Calculated properties

A defect pair of a substitutional germanium impurity at the silicon site and a substitutional oxygen impurity at the carbon site in 4H-SiC (4H polytype, charge +1, spin 1/2, on the hexagonal site of C and the quasi-cubic site of Si, about Cs symmetry, nucleus: Ge with 3 C at 1.93 Å, part of the defect and with the most spin) was studied in HSE06, where its quadrupole coupling eQVzz/h of ⁷³Ge equals -32.7 MHz, its field-gradient asymmetry η equals 0.03, its net spin on the atom (in its Voronoi cell) equals 0.431 electrons, its net s spin on the atom (in its PAW sphere) equals 0.062 electrons, its net p spin on the atom (in its PAW sphere) equals 0.251 electrons and its net d spin on the atom (in its PAW sphere) equals -0.002 electrons. gaseous SnMe3(acac) (name: (acetylacetonato)trimethyltin) was studied in binary-encounter-Bethe (BEB) theory on G0W0 levels//ωB97X-D3(BJ) (remark: not checked against measurements), where its electron-impact ionization rate coefficient (Maxwellian electrons, kT = 2 eV) equals 8.2e-16 m³/s, its electron-impact ionization rate coefficient (Maxwellian electrons, kT = 3 eV) equals 6.3e-15 m³/s, its electron-impact ionization rate coefficient (Maxwellian electrons, kT = 5 eV) equals 4e-14 m³/s and its electron-impact ionization rate coefficient (Maxwellian electrons, kT = 10 eV) equals 2.1e-13 m³/s. A Zr atom (bonded to 1 N at 1.95 Å and 6 O at 2.12 to 2.37 Å; bonded to the added N; 1.5 Å into the orthorhombic Hf0.5Zr0.5O2 from the interface) at an O vacancy with added N (charge -1; 0.8 Å into the orthorhombic Hf0.5Zr0.5O2 from the interface) in a stack of o-Hf$_{0.5}$Zr$_{0.5}$O$_2$(100) on a-SiO$_2$ was studied in PBEsol ΔSCF on HSE06 geometries (remark: atoms' shifts narrowly missed their lab check; one small model of the interface; the alloy is an ordered stand-in), where its core-level Zr 3d binding-energy shift (relative to the same atom without the defect) equals -0.92 eV, its initial-state part of the Zr 3d shift (relative to the same atom without the defect) equals -0.72 eV and its final-state (screening) part of the Zr 3d shift (relative to the same atom without the defect) equals -0.20 eV. polar orthorhombic (Pca21) Hf0.5Zr0.5O2 with Y on 6.25% of the cation sites and Cl on 3.12% of the anion sites (stress-free, one quasi-random Hf15Zr15Y2O62Cl2 cell) was studied in LDA (remark: not checked against measurements), where its lattice constant a equals 5.242 Å, its lattice constant b equals 5.047 Å and its lattice constant c equals 5.050 Å.